First-principles data

In incorporated on the Nb sublattice (In_Nb) in hexagonal NbAu₂ in P6/mmm, hexagonal (1 out of 9) was studied in r²SCAN, where its lattice constant a equals 4.682 Å, its c-axis length equals 2.760 Å, its average distance from the impurity site to the 14 nearest atoms equals 3.029 Å and its relative change in mean atomic volume equals 1.477 %. Within GGA-PBEsol, a (110) film of Hf4C3N (about 11 Å thick ({100} on the underlying cubic axes), with Ge for the outermost C) is found to have an E_vac − EF of 4.40 eV. Within HSE, Ti incorporated on the vanadium sublattice (Ti_V) (site 2 of 2) in hexagonal V₄InC₂As in P-6m2, hexagonal (1 out of 16) is found to have an energy of substitution of -0.77 eV. Within N12, a neutral vacancy on the N sublattice (V_N) (site 4 of 4) in monoclinic Hf₄Zr₃N₇ in C2/m, monoclinic (42-site supercell, all Δμ = 0 relative to the elemental phases) (remark: doubtful: it includes the strain energy of another functional's geometry) is found to have a formation energy E_f of 3.06 eV. Within WC, the orthorhombic Ca₂MgNi₂(100) surface in Immm, orthorhombic (d_slab = 6.2 Å) is found to have a surface energy of 1.26 J m-2. Within r²SCAN, the tetragonal Ti₄RuAg(110) surface in P4/mmm, tetragonal (d_slab = 8.5 Å) is found to have an E_vac − EF of 4.11 eV. Within WC, the hexagonal Mn₅Rh(10-10) surface in P-62m, hexagonal (d_slab = 15.1 Å) (remark: doubtful: it includes the strain energy of another functional's geometry) is found to have a surface energy of 3.53 J m-2. Ga incorporated on the Sn sublattice (Ga_Sn) in kesterite Cu₂ZnSnSe₄ in I-4, tetragonal (1 out of 4) was studied in HSE (remark: doubtful: it includes the strain energy of another functional's geometry), where its energy of substitution equals -0.12 eV.